Calculated properties

crystal	system	functional	shortest Si–N bond [Å]	longest Si-N bond distance [Å]
β-Si3N4(0001) with 6.0 Si-H and 6.0 NH per nm²	surface Si atom (bonded to 4 N; 1.6 Å below the surface's top heavy atom; one of 9 alike)	r2SCAN+rVV10	1.72	1.74